Calculated properties

Cl interstitial in amorphous In-Ga-Zn-O (In:Ga:Zn = 2:1:2), charge -1, as a chloride ion, with Cl bonded to Zn at 2.33 Å, In at 2.78 Å by r2SCAN (remark: a learned potential made the glass) => highest harmonic vibrational frequency of the defect atoms (host fixed) 242 cm^-1, QTAIM charge of that Cl atom -0.68 e
one Cl atom replacing one O atom in a-InGaZnO4 at a reduced density of 5.53 g/cm³, charge +1, as a chloride ion, with Cl bonded to Zn at 2.37 Å, In at 2.70 Å, In at 2.99 Å by r2SCAN (remark: a learned potential made the glass) => highest harmonic vibrational frequency of the defect atoms (host fixed) 245 cm^-1, QTAIM charge of that Cl atom -0.67 e